Calculated properties

HSE06+D3 gives ruthenium tetroxide (RuO₄) in I4̄2m (at 3 GPa) a change in volume of -16.72 %. r²SCAN gives CaAl₂B₂O₇ in R32 (at 8 GPa) a change in volume of -6.295 %. r2SCAN+rVV10 gives TiHfSSe₃ in P3m1 (at 0.5 GPa) a change in volume of -1.533 %. HSE predicts that InAl3As2Sb2 in R3m (at 1.5 GPa) has a change in volume of -2.341 %. r²SCAN predicts that ScLaPt₂Al₂ intermetallic in P3̄m1 (at 12 GPa) has a change in volume of -9.689 %. r²SCAN gives In2Ga2As3Sb in P3m1 (at 2 GPa) a change in volume of -3.236 %. rVV10 gives MoSbBi in I4/mmm (at 4 GPa) a change in volume of -6.646 %. r²SCAN gives LiBSe2 in I-42d (at 1.5 GPa) a change in volume of -2.412 %. GGA-PBEsol gives chalcopyrite zinc silicon arsenide (at 1.5 GPa) a change in volume of -1.879 %. r²SCAN gives Al₃NAs₂ in I4̄m2 (at 16 GPa) a change in volume of -12.14 %. r²SCAN predicts that In₂Ga₂AsP₃ in R3m (at 0.5 GPa) has a change in volume of -0.722 %. HSE gives the potassium copper phosphide K₃Cu₃P₂ in R3̄m (at 2 GPa) a change in volume of -6.116 %. r²SCAN gives AlBP₂ in P3m1 (at 6 GPa) a change in volume of -4.884 %. r²SCAN predicts that AlB₄N₅ in I4̄ (at 8 GPa) has a change in volume of -2.241 %. r²SCAN predicts that rutile-type zirconia (at 8 GPa) has a change in volume of -3.472 %. r²SCAN predicts that the rubidium sodium tantalum selenide RbNa₂TaSe₄ in I4̄2m (at 8 GPa) has a change in volume of -21.68 %. r²SCAN gives Ni₃In₂Se₂ shandite (at 4 GPa) a change in volume of -4.301 %. r²SCAN predicts that ordered InAs₀.₈Sb₀.₂ in R3m (at 0.5 GPa) has a change in volume of -0.903 %. r²SCAN gives ScInN2 in I41/amd (at 10 GPa) a change in volume of -4.479 %. r2SCAN+D3(BJ) predicts that Zr₃S₂Se₄ in R3 (at 1.5 GPa) has a change in volume of -4.142 %. r2SCAN+rVV10 gives the titanium manganese telluride TiMnTe₄ in P3̄m1 (at 1.5 GPa) a change in volume of -4.427 %. r²SCAN gives InCu intermetallic in P6₃/mmc (at 20 GPa) a change in volume of -14.81 %. GGA-PBEsol predicts that beta-strontium cyanamide in R3̄m (at 6 GPa) has a change in volume of -8.012 %. r2SCAN+rVV10 gives Hf₂ZrSe₄Te₂ in P3m1 (at 1 GPa) a change in volume of -3.109 %. r²SCAN gives InAl2P3 in I-4m2 (at 8 GPa) a change in volume of -7.797 %. r²SCAN gives AlBN2 in R3m (at 3 GPa) a change in volume of -1.111 %. HSE predicts that GaMoO₄F in P4/nmm (at 4 GPa) has a change in volume of -3.641 %. r2SCAN+D3(BJ) predicts that 1T-platinum disulfide (at 6 GPa) has a change in volume of -11.91 %. HSE gives Ca₄BiTe₂Br in I4/mmm (at 0.5 GPa) a change in volume of -1.434 %. GGA-PBEsol predicts that cassiterite (tin dioxide) (at 5 GPa) has a change in volume of -2.474 %. r²SCAN predicts that the sodium barium silver bromide NaBa₂AgBr₆ in R3 (at 2 GPa) has a change in volume of -12.91 %. r2SCAN+D3(BJ) predicts that TaMo₃Se₇Te in P3m1 (at 1.5 GPa) has a change in volume of -3.081 %.